{"formula": "Pd3In2Se2", "sg": "R-3m", "xc": "r²SCAN", "reflection dip wavelength λ_dip [nm]": 420, "dip reflectance [%]": 36}
{"formula": "N1 O1 P1 Pu2", "sg": "P3m1", "xc": "r²SCAN", "electric field gradient (EFG) Vzz at phosphorus nuclei [×10²¹ V/m²]": -0.03, "electric field gradient (EFG) Vzz at oxygen nuclei [×10²¹ V/m²]": -0.72, "quadrupole asymmetry parameter for oxygen": 0.00, "magnitude of e²qQ/h at the O site [MHz]": 0.447, "highest nuclear quadrupole resonance frequency of oxygen [MHz]": 0.134, "electric field gradient (EFG) Vzz at nitrogen nuclei [×10²¹ V/m²]": -0.02}